Computed values

At the r²SCAN+rVV10 level, a free-standing (011) slab of polar orthorhombic (Pca21) Hf$_{0.5}$Zr$_{0.5}$O$_2$ with 6 cation layers (c as the polar axis, Hf layers alternating with Zr layers, 37 Å² surface cell with 3 H$_2$O added to each side and 1 H⁺ removed from the positive side and placed on the negative side) (remark: not checked against measurements) shows an interlayer spacing between cation layers 1 and 2 (numbered from the positively polarized surface) of 1.685 angstrom, an interlayer spacing between cation layers 2 and 3 (numbered from the positively polarized surface) of 1.832 angstrom, an interlayer spacing between cation layers 3 and 4 (numbered from the positively polarized surface) of 1.770 angstrom, an interlayer spacing between cation layers 4 and 5 (numbered from the positively polarized surface) of 1.810 angstrom and an interlayer spacing between cation layers 5 and 6 (numbered from the positively polarized surface) of 1.706 angstrom.